Simulation summary

Formula & Symmetry & System & Functional & Density of states within about 0.2 eV of the Fermi level [states/eV per atom] & Mean Fermi velocity [10⁵ m/s] & Energy relative to the unstrained cell [meV/atom] & Mean in-plane stress, positive in tension [GPa] \\
\hline
zinc silicon arsenide (ZnSiAs$_{2}$) & R3m & biaxial ε$_{∥}$ = +2%, (11$\bar{2}$0) plane & DFT (PBEsol) & 0.158 & 4.476 & 6.132 & 2.207 \\